HSE06 on r2SCAN geometries predicts that an In atom (bonded to 5 O; 3.60 Å from the defect) at an O vacancy (charge 0; the missing O was bonded to 2 Ga and 1 Zn; nearest metals Ga at 2.1 Å, Ga at 2.4 Å, Zn at 2.6 Å, In at 3.6 Å and In at 3.6 Å) in amorphous InGaZnO$_{4}$ with a low mass density of 4.75 g cm⁻³ (remark: such values missed their lab check, which had only other elements; a learned potential made the glass) has a ¹¹⁵In quadrupolar coupling constant C_Q of 301 MHz.